PBEsol gives Ga₆LaZn (P4/mmm) a mean density of states in a window of roughly ±0.2 eV centred on E_F of 0.333 states/eV per atom, a G_VRH of 32.97 GPa, an aggregate Young's modulus Y (VRH) of 86.07 GPa, a second-order elastic constant C11 of 94.69 GPa, a second-order elastic constant C12 of 69.04 GPa and a second-order elastic constant C13 of 47.37 GPa.